| crystal | space group | theory | lowest zone-center optical phonon frequency (negative if imaginary) [1/cm] |
|---|---|---|---|
| tetragonal BaCa2Se8Sr | P422, #89 | SevenNet-l3i5 (machine-learned potential) | 53.61 |
| monoclinic Cd5HgS3Te3 | Cm, #8 | PET-MAD-S 1.6 (machine-learned potential) | 23.35 |
| AsN2F5 | Immm | PET-MAD-S 1.6+D3(BJ) (machine-learned potential) | -81.80 |
| V8Zn | I4/mmm | PET-OMat-S (machine-learned potential) | 111.9 |